Calculations on Si2Cl6 on clean Si0.5Ge0.5(100)-p(2×2) with buckled dimers (coverage 0.82 per nm², intact) with r²SCAN+rVV10 (remark: one random arrangement of the alloy; at best metastable, as a reacted form is lower in r2SCAN+rVV10) yield a net Bader charge of the adsorbate of -0.70 e and a vacuum-level change caused by the adsorbate of 0.42 eV.
Calculations on SiH2(NHtBu)2 adsorbed on Si(100)-(2×1), with one NH2 and one H on each dimer, and every NH2 on the same side of the row (coverage 0.42 per nm², intact) with r²SCAN+rVV10 yield a net Bader charge of the adsorbate of 0.01 e and a vacuum-level change caused by the adsorbate of -0.10 eV.